## Zn₃CdO₄ (space group Pmn2₁), Cd-site Mg, sublattice concentration 1/4
r2SCAN+D3(BJ)-ATM results
substitutional energy: -3.38 eV

## GaAl5P5As (space group P3m1), Zn substituting for Al (site 4 of 5), 1 in 20
HSE06 results
calculated largest eigenvalue gap in the neighborhood of the Fermi level: 1.965 eV
calculated ε(lowest unoccupied) − ε(highest occupied): 0.000 eV